Simulation summary

HfW2N3 (space group P2/m, No. 10), under 5 GPa by DFT (PBE) -> lattice parameter a 5.251 angstrom, cell parameter along the b axis 3.059 angstrom, lattice parameter c 7.902 angstrom, density 15.39 g cm⁻³, nearest-neighbor distance averaged over all atoms 2.155 angstrom, shortest Hf–X distance (X in the first shell) 2.206 angstrom
ZrGeO4 (space group Cmmm) by DFT (PBE) -> theoretical E_g (direct) 1.446 eV
SrPbTi2O6 (space group Fm-3m, No. 225), +1% isotropic strain within the (001) plane by MACE-MPA-0 (machine-learned potential) -> strain energy E_s 2.390 meV/atom, average in-plane stress (tensile positive) 3.024 GPa
Ga5AlN6 (space group P31m, No. 157), +1.5% isotropic strain within the (0001) plane by DFT (PBE) -> theoretical E_g (direct) 1.906 eV